{"compound": "Al in place of one Pd atom 3.9 Å below the Pd(100) surface", "method": "rev-vdW-DF2", "Al height above the topmost atoms of the clean surface [Å]": -3.88, "Al displacement from the ideal lattice site [Å]": 0.00, "r(Al–nearest Pd) [Å]": 2.72, "Bader charge on Al [e]": 1.82, "maximum displacement of the host atoms [Å]": 0.05}
{"compound": "substitutional Al at the Ti site 3.8 Å below the Si/Ti-terminated Ti₅Si₃(0001) surface", "method": "rev-vdW-DF2", "remark": "not fully relaxed", "Al height above the topmost atoms of the clean surface [Å]": -3.81, "Al displacement from the ideal lattice site [Å]": 0.04, "r(Al–nearest Ti) [Å]": 2.58, "r(Al–nearest Si) [Å]": 2.62, "Bader charge on Al [e]": 1.40, "maximum displacement of the host atoms [Å]": 0.03}
{"compound": "Al in place of one Nb atom 4.6 Å below the Nb(110) surface", "method": "rev-vdW-DF2", "Al height above the topmost atoms of the clean surface [Å]": -4.56, "Al displacement from the ideal lattice site [Å]": 0.01, "r(Al–nearest Nb) [Å]": 2.86, "Bader charge on Al [e]": -0.08, "maximum displacement of the host atoms [Å]": 0.07}
{"compound": "Al in place of one Ti atom 0.6 Å below the Si/Ti-terminated C54-TiSi2(131) surface", "system": "axes a < b < c", "method": "rev-vdW-DF2", "Al height above the topmost atoms of the clean surface [Å]": -0.71, "Al displacement from the ideal lattice site [Å]": 0.20, "r(Al–nearest Si) [Å]": 2.56, "r(Al–nearest Ti) [Å]": 3.01, "Bader charge on Al [e]": 1.42, "maximum displacement of the host atoms [Å]": 0.26}
{"compound": "single Al-for-Mo substitution 1.5 Å under the terminating Si plane of Mo₃Si(110)", "method": "rev-vdW-DF2", "Al height above the topmost atoms of the clean surface [Å]": -1.31, "Al displacement from the ideal lattice site [Å]": 0.22, "r(Al–nearest Mo) [Å]": 2.47, "r(Al–nearest Si) [Å]": 2.57, "Bader charge on Al [e]": 1.64, "maximum displacement of the host atoms [Å]": 0.07}
{"compound": "Al in place of one Si atom 0.6 Å below the Co/Si-terminated CoSi(100) surface", "method": "rev-vdW-DF2", "Al height above the topmost atoms of the clean surface [Å]": -0.56, "Al displacement from the ideal lattice site [Å]": 0.09, "r(Al–nearest Co) [Å]": 2.36, "r(Al–nearest Si) [Å]": 2.65, "Bader charge on Al [e]": 1.78, "maximum displacement of the host atoms [Å]": 0.13}
{"compound": "Al substituting for one Si atom 2.1 Å beneath the Ru/Si-terminated (110) surface of CsCl-type RuSi", "method": "rev-vdW-DF2", "Al height above the topmost atoms of the clean surface [Å]": -2.12, "Al displacement from the ideal lattice site [Å]": 0.02, "r(Al–nearest Ru) [Å]": 2.49, "r(Al–nearest Si) [Å]": 2.90, "Bader charge on Al [e]": 2.05, "maximum displacement of the host atoms [Å]": 0.06}
{"compound": "Al in place of one W atom 5.1 Å below the Si-terminated tetragonal WSi2(112) surface", "method": "rev-vdW-DF2", "Al height above the topmost atoms of the clean surface [Å]": -5.06, "Al displacement from the ideal lattice site [Å]": 0.05, "r(Al–nearest Si) [Å]": 2.67, "r(Al–nearest W) [Å]": 3.15, "Bader charge on Al [e]": 1.75, "maximum displacement of the host atoms [Å]": 0.14}
{"compound": "Si-terminated NiSi₂(111) surface with one Si atom at 4.6 Å depth replaced by Al", "method": "rev-vdW-DF2", "Al height above the topmost atoms of the clean surface [Å]": -4.60, "Al displacement from the ideal lattice site [Å]": 0.02, "r(Al–nearest Ni) [Å]": 2.41, "r(Al–nearest Si) [Å]": 2.69, "Bader charge on Al [e]": 1.96, "maximum displacement of the host atoms [Å]": 0.07}